First-principles data

We ran r²SCAN on Sr2CdO3 [I4/mmm] (at 16 GPa) and found that its static dielectric constant is 16.2.

We ran PBEsol on Cs2PdH2 [I4/mmm] and found that its hole mass (harmonic mean over directions) is 0.988 m_e, its elastic constant C11 is 25.95 GPa, its elastic constant C12 is 13.18 GPa, its elastic constant C13 is 4.74 GPa and its elastic constant C33 is 31.65 GPa.

When Mn₂Co₃Al [Cmmm] (+2.25% biaxial strain parallel to (100), zero out-of-plane strain) is calculated with MACE-MPA-0 (machine-learned potential), the energy relative to the unstrained cell is 14.19 meV/atom and the mean in-plane stress, positive in tension is 8.148 GPa.

When ordered Zn₀.₅Hg₀.₅PbO₃ [R3] is calculated with PBEsol, the volume is 13.3 Å³/atom.